DFT results

formula	space group	functional	remark	energy of mixing ΔE_mix (reference states: Cd4SSe3 and Hg4SSe3, both in space group Amm2) [meV atom⁻¹]
CdHg3SSe3	Amm2, no. 38	B1WC	doubtful: it includes the strain energy of another functional's geometry	1.793